Calculations on the etch step (*O)SiF3 + HF(g) → *OH + SiF4(g) (HF breaking the last Si-O back bond; once the site has reacted with 1 HF) on α-quartz SiO2(0001) with 9.7 F per nm² (1.44 nm² cell) with HSE06-D3(BJ)//r2SCAN+rVV10 with a CCSD(T) cluster correction (remark: r2SCAN+rVV10 missed its lab check on barriers) yield an E(TS) − E(adsorbed reactants) of 1.35 eV, an E$_{TS}$ (relative to separated reactants) of 1.12 eV and an energy barrier for the back reaction from the adsorbed product complex of 1.62 eV.